Q: What does DFT (LDA) give for PtRhSi (space group F-43m)?
A: The elastic stiffness constant C44 is 59.77 GPa, the Poisson's ratio (Hill) is 0.340, the aggregate compressional wave velocity VP is 5.423 km/s, the S-wave velocity of the polycrystalline material is 2.667 km/s and the Debye temperature ΘD from the average sound velocity is 366.9 K.